greenockite (CdS) / LDA+U / C33 104.2 GPa / C44 15.61 GPa / νH 0.377 / aggregate compressional wave velocity VP 4.293 km/s / vt (polycrystal) 1.907 km/s / elastic Debye temperature θD 221.8 K [expt.: C33 = 91.83 GPa (hexagonal, single crystal, 298 K), C44 = 14.3 GPa (wurtzite, single crystal, isothermal, static bending and torsion), Poisson's ratio = 0.38, longitudinal speed of sound = 4.24 km/s (wurtzite), transverse speed of sound = 1.84 km/s (wurtzite), Debye temperature = 219.32 K (wurtzite, from elastic constants)]
D022 VAl3 (I4/mmm) / DFT-PBEsol / C33 276.2 GPa / C44 107.3 GPa / νH 0.178 / aggregate compressional wave velocity VP 8.390 km/s / vt (polycrystal) 5.252 km/s / elastic Debye temperature θD 707.6 K
In2AlN3 (P-3m1, #164) / DFT-PBEsol / C33 422.7 GPa / C44 111.3 GPa / νH 0.257 / aggregate compressional wave velocity VP 6.944 km/s / vt (polycrystal) 3.973 km/s / elastic Debye temperature θD 588.4 K
AuCuAl2 (P3m1, #156) / DFT-PBEsol / C33 221.1 GPa / C44 34.98 GPa / isotropically averaged Drude plasma energy 6.811 eV / intraband plasma energy for polarisation parallel to the basal plane 6.858 eV / c-axis Drude plasma frequency 6.714 eV / bulk resistivity × MFP, directional mean 10.65 10⁻¹⁶ Ω m²
BaMg2Sb2 (P-3m1) / DFT-PBEsol / C33 68.16 GPa / C44 29.03 GPa / νH 0.232 / aggregate compressional wave velocity VP 4.052 km/s / vt (polycrystal) 2.393 km/s / elastic Debye temperature θD 249.5 K
hexagonal TiB2 / DFT-PBEsol / C33 473.2 GPa / C44 275.5 GPa / c-axis Drude plasma frequency 3.384 eV / bulk resistivity × MFP, directional mean 23.17 10⁻¹⁶ Ω m² / resistivity–mean free path product in the basal plane 21.38 10⁻¹⁶ Ω m² / ρλ figure of merit for c-axis transport 27.84 10⁻¹⁶ Ω m² [expt.: C33 = 440 GPa (hexagonal, single crystal, 298 K), C44 = 260 GPa (single crystal, dynamic resonance)]
NiCuAl3 (P3m1, #156) / DFT-r2SCAN / C33 303.4 GPa / C44 92.17 GPa / isotropically averaged Drude plasma energy 5.633 eV / intraband plasma energy for polarisation parallel to the basal plane 5.921 eV / c-axis Drude plasma frequency 5.008 eV / bulk resistivity × MFP, directional mean 14.96 10⁻¹⁶ Ω m²
rosiaite-type SrSb2O6 / DFT-PBEsol / C33 102.8 GPa / C44 40.83 GPa / νH 0.291 / aggregate compressional wave velocity VP 5.470 km/s / vt (polycrystal) 2.970 km/s / elastic Debye temperature θD 403.9 K
TiRu3Al2 (P-3m1, #164) / DFT-PBEsol / C33 389.8 GPa / C44 105.8 GPa / isotropically averaged Drude plasma energy 4.546 eV / intraband plasma energy for polarisation parallel to the basal plane 4.703 eV / c-axis Drude plasma frequency 4.216 eV / bulk resistivity × MFP, directional mean 10.52 10⁻¹⁶ Ω m²
zircon LuVO4 / DFT-PBEsol / C33 317.1 GPa / C44 46.51 GPa / νH 0.334 / aggregate compressional wave velocity VP 5.905 km/s / vt (polycrystal) 2.947 km/s / elastic Debye temperature θD 421.9 K
AlBN2 (R3m) / DFT-PBEsol / C33 673.4 GPa / C44 120.2 GPa / νH 0.264 / estimated Vickers hardness (empirical correlation) 21.37 GPa / aggregate compressional wave velocity VP 11.51 km/s / vt (polycrystal) 6.517 km/s
WVC (I-4m2, #119) / DFT-r2SCAN / C33 243.1 GPa / C44 115.4 GPa / νH 0.277 / aggregate compressional wave velocity VP 5.890 km/s / vt (polycrystal) 3.270 km/s / elastic Debye temperature θD 476.5 K
CdMgSSe (P3m1, #156) / DFT-PBEsol / C33 82.53 GPa / C44 13.76 GPa / νH 0.368 / aggregate compressional wave velocity VP 4.309 km/s / vt (polycrystal) 1.969 km/s / elastic Debye temperature θD 224.8 K
BAl2As3 (P3m1, #156) / DFT-PBEsol / C33 193.1 GPa / C44 40.09 GPa / νH 0.260 / estimated Vickers hardness (empirical correlation) 7.083 GPa / aggregate compressional wave velocity VP 5.985 km/s / vt (polycrystal) 3.407 km/s
Ti2NbCN2 (I4/mmm, #139) / DFT-PBEsol / C33 685.8 GPa / C44 167.5 GPa / isotropically averaged Drude plasma energy 6.478 eV / intraband plasma energy for polarisation parallel to the basal plane 7.339 eV / c-axis Drude plasma frequency 4.265 eV / bulk resistivity × MFP, directional mean 8.255 10⁻¹⁶ Ω m²
CdHgS2 (P3m1, #156) / DFT-PBEsol / C33 93.82 GPa / C44 13.85 GPa / νH 0.376 / aggregate compressional wave velocity VP 3.646 km/s / vt (polycrystal) 1.627 km/s / elastic Debye temperature θD 186.5 K